Calculated properties

According to r²SCAN+rVV10, Zn3Cd3SnGe5As12 (space group P1) (remark: doubtful: it includes the strain energy of another functional's geometry) has an energy of mixing from ZnCdGe2As4 and ZnCdSn2As4 in the P1 structure of 2.686 meV/atom.